First-principles data

According to HSE06 hybrid DFT, the As–Mg complex (AsN–MgGa) in GaN (charge 0, spin 1/2, about C3v symmetry, nucleus: Ga with 4 N at 1.94 to 1.95 Å, 4.64 Å from the atom with the most spin, mean of 6 alike) has a quadrupole coupling eQVzz/h of ⁶⁹Ga of 2.66 MHz, a field-gradient asymmetry η of 0.40, a net spin on the atom (in its Voronoi cell) of 0.001 electrons, a net p spin on the atom (in its PAW sphere) of 0.001 electrons and a net d spin on the atom (in its PAW sphere) of 0.001 electrons.
According to HSE06 hybrid DFT, the Fe–S complex (FeGa–SO) in beta-Ga2O3 (C2/m) (charge 0, spin 5/2, on the O site with 3 Ga at a mean 1.91 Å and the Ga site with 6 O at a mean 2.00 Å, about C1 symmetry, nucleus: Ga with 4 O at 1.83 to 1.86 Å, 3.35 Å from the atom with the most spin) has a quadrupole coupling eQVzz/h of ⁶⁹Ga of -14.7 MHz, a field-gradient asymmetry η of 0.75, a net spin on the atom (in its Voronoi cell) of 0.006 electrons, a net s spin on the atom (in its PAW sphere) of 0.002 electrons, a net p spin on the atom (in its PAW sphere) of 0.003 electrons and a net d spin on the atom (in its PAW sphere) of 0.002 electrons.